DFT results

According to hybrid DFT (HSE06), a (11-20) slab of hexagonal MnMoP2 (space group P6_3/mmc) (6.4 Å film) (remark: doubtful: it includes the strain energy of another functional's geometry) has a surface energy γ of 2.35 J m-2. According to hybrid DFT (HSE06), the (111) surface of AuCu3-type YTl3 (space group Pm-3m) (10.8 Å film) (remark: doubtful: it includes the strain energy of another functional's geometry) has a surface energy γ of 0.56 J m-2.